(100) Hg$_2$MgTe$_3$ surface (space group Cmc2$_1$, #36), 20.6 Å thick by HISS → EA 4.16 eV
Sn$_4$Zn (space group Ccce, #68) by PET-OMat-S (machine-learned potential) → volume per atom 25.9 A^3/atom
Al$_3$Ga$_2$Zr, thin film exposing the (001) face, ~12 Å thick, indexed on the ordered crystal's axes, outermost Al replaced by In by GGA-PBEsol → average nearest-neighbor distance 2.674 Å, separation of the outermost nuclei along the surface normal 10.79 Å, distance from a substituent to the closest unsubstituted atom of the slab 2.769 Å
NiO$_2$, N dopant on an O site in a sheet, substitution level 1/24 by HSE (remark: doubtful) → ionization potential (IP) 9.47 eV
(10$\bar{1}$0) CoBaO$_2$ surface (space group P3$_1$21, #152), 11.5 Å thick by r²SCAN (remark: doubtful: the cell isn't fully relaxed) → max. atomic spin moment m$_s$ 2.455 μ_B
B2 AlRu, Nb dopant on a Ru site, substitution level 1/16 by rev-vdW-DF2 → average DOS within approximately ±0.4 eV of the Fermi level 0.612 states/eV per atom
(110) Sr$_3$BaS$_4$ surface (space group P4/mmm, #123), 6.1 Å thick by HISS → ionization potential (IP) 5.22 eV
V$_3$P (space group I$\bar{4}$, #82), neutral C at an interstitial site, relative to the pure elements, supercell of 32 atoms by HSE (remark: doubtful: it includes the strain energy of another functional's geometry) → E$_{form}$ 0.92 eV
(11$\bar{2}$0) PdPt$_2$Ge$_4$ surface (space group R$\bar{3}$m, #166), 9.9 Å thick by PET-MAD-S 1.6 (machine-learned potential) → surface energy 1.02 J/m²
(11$\bar{2}$0) NiBa$_2$Ge surface (space group R3m, #160), 4.3 Å thick by mTASK (remark: doubtful) → work function Φ 1.56 eV
BaMnWO6 (space group P312), neutral O vacancy, 27-atom cell, from the pure elements by r²SCAN → E$_{form}$ 3.01 eV
(10$\bar{1}$0) Al$_2$GaC surface (space group P6$_3$/mmc, #194), 13.2 Å thick by GGA-PBEsol → average DOS within approximately ±0.2 eV of the Fermi level 0.173 states/eV per atom
(100) WGaInO$_6$ surface (space group P$\bar{4}$2$_1$m, #113), 4.7 Å thick by r2SCAN+rVV10 → EA 5.13 eV
SnMg$_4$SeS$_2$Te$_2$ (space group Pm, #6) by HSE03 (remark: doubtful: it includes the strain energy of another functional's geometry) → energy of mixing ΔE$_{mix}$ (reference states: Mg$_4$SnS$_3$Te$_2$ and Mg$_4$SnSe$_3$Te$_2$, both in space group R3m) 1.108 meV/atom
SiBiTe3 (space group R-3), sheet, 1 layer by rVV10 → ΔE$_f$ -0.06 eV/atom
Ni4Cu (space group I4/m), (110) surface, 11.7 Å film by GGA-PBEsol → work function Φ 4.65 eV